First-principles data

Ag₂CdSiSe₄ [I-42m], Se on the Cd site (Se_Cd) by r²SCAN+rVV10 with HSE06 band edges (remark: further charges may be stable) => unpaired-electron count n_unp at a net charge of 0 0.00, unpaired-electron count n_unp at a net charge of -1 1, unpaired-electron count n_unp at a net charge of -2 0.00
Li₂O [Pnma], C on the O site (C_O) by r²SCAN with HSE06 band edges (remark: further charges may be stable) => unpaired-electron count n_unp at a net charge of +4 0.00, unpaired-electron count n_unp at a net charge of +2 2, unpaired-electron count n_unp at a net charge of 0 2, unpaired-electron count n_unp at a net charge of -1 1, unpaired-electron count n_unp at a net charge of -2 0.00
ZnWO₄ [P2/c], vacant Zn site (Va_Zn) by r²SCAN with HSE06 band edges => unpaired-electron count n_unp at a net charge of +3 1, unpaired-electron count n_unp at a net charge of +2 2, unpaired-electron count n_unp at a net charge of -2 0.00
Pb₄Zr₃TiO₁₂ [P1], vacant Pb site (Va_Pb), site 1a at 0.24 0.5 0.74 by r²SCAN with HSE06 band edges (remark: further charges may be stable) => unpaired-electron count n_unp at a net charge of -1 1, unpaired-electron count n_unp at a net charge of -2 0.00
marcasite FeS₂ [Pnnm], F on the S site (F_S) by r²SCAN with HSE06 band edges => unpaired-electron count n_unp at a net charge of +1 0.00, unpaired-electron count n_unp at a net charge of 0 1, unpaired-electron count n_unp at a net charge of -1 0.00
CuMg2InS4 [I-42m], Mg vacancy by r²SCAN with HSE06 band edges (remark: further charges may be stable) => unpaired-electron count n_unp at a net charge of 0 2, unpaired-electron count n_unp at a net charge of -1 1, unpaired-electron count n_unp at a net charge of -2 0.00
zinc-blende SiC, Rh on the Si site (Rh_Si) by r²SCAN with HSE06 band edges (remark: further charges may be stable) => unpaired-electron count n_unp at a net charge of +1 0.00, unpaired-electron count n_unp at a net charge of 0 1
chalcopyrite AgGaS₂ [I-42d], vacant Ga site (Va_Ga) by r²SCAN with HSE06 band edges (remark: further charges may be stable) => unpaired-electron count n_unp at a net charge of +2 1, unpaired-electron count n_unp at a net charge of +1 0.00, unpaired-electron count n_unp at a net charge of 0 1, unpaired-electron count n_unp at a net charge of -1 2, unpaired-electron count n_unp at a net charge of -2 1, unpaired-electron count n_unp at a net charge of -3 0.00
Cs₂C₂O₄ [P2₁/c], vacant C site (Va_C), site 4e at 0.33 0.61 0.67 by r²SCAN with HSE06 band edges (remark: further charges may be stable) => unpaired-electron count n_unp at a net charge of +1 1, unpaired-electron count n_unp at a net charge of 0 0.00, unpaired-electron count n_unp at a net charge of -1 1, unpaired-electron count n_unp at a net charge of -2 0.00
Cu₂Ga₂Te₃S [C2], Si on the Ga site (Si_Ga) by r²SCAN+rVV10 with HSE06 band edges => unpaired-electron count n_unp at a net charge of +1 0.00, unpaired-electron count n_unp at a net charge of 0 1, unpaired-electron count n_unp at a net charge of -1 0.00
BaTa₂O₆ [P-31m], vacant O site (Va_O) by r²SCAN with HSE06 band edges => unpaired-electron count n_unp at a net charge of +2 0.00, unpaired-electron count n_unp at a net charge of +1 1, unpaired-electron count n_unp at a net charge of 0 0.00, unpaired-electron count n_unp at a net charge of -1 1, unpaired-electron count n_unp at a net charge of -2 0.00
InGaO₃ [R-3], vacant Ga site (Va_Ga) by r²SCAN with HSE06 band edges => unpaired-electron count n_unp at a net charge of -2 1, unpaired-electron count n_unp at a net charge of -3 0.00
RbYS₂ [R-3m], Cr on the Y site (Cr_Y) by r²SCAN+rVV10 with HSE06 band edges (remark: further charges may be stable) => unpaired-electron count n_unp at a net charge of +2 3, unpaired-electron count n_unp at a net charge of 0 3, unpaired-electron count n_unp at a net charge of -1 4
AgGeSbO₅ [C2/c], Ag on the Sb site (Ag_Sb) by r²SCAN with HSE06 band edges (remark: further charges may be stable) => unpaired-electron count n_unp at a net charge of 0 0.00, unpaired-electron count n_unp at a net charge of -1 1, unpaired-electron count n_unp at a net charge of -2 0.00
Ba(BF4)2 [C2/m], B vacancy by r²SCAN with HSE06 band edges => unpaired-electron count n_unp at a net charge of +1 0.00, unpaired-electron count n_unp at a net charge of 0 1, unpaired-electron count n_unp at a net charge of -1 0.00, unpaired-electron count n_unp at a net charge of -2 1, unpaired-electron count n_unp at a net charge of -3 0.00
Sr4Hf3SnO12 [P-1], La on Sr's site, site 2i at 0.5 0.03 0.25 by r²SCAN with HSE06 band edges => unpaired-electron count n_unp at a net charge of +1 0.00, unpaired-electron count n_unp at a net charge of 0 1, unpaired-electron count n_unp at a net charge of -1 0.00